{"formula": "La3Rh7Sn2", "sg": "R-3m", "xc": "r2SCAN", "Re ε_r at 633 nm wavelength": -4.4, "imaginary part of the relative permittivity at 633 nm": 24}